When the (100) surface of Ti2VPd (P4_2/mmc, #131) is calculated with DFT (r2SCAN), the fluorine adsorption energy calculated with the r²SCAN functional is -2.665 eV.
We ran DFT (r2SCAN) on the (10-1) surface of CoSbSe (P2/m, #10) and found that its surface energy γ is 0.48 J/m2.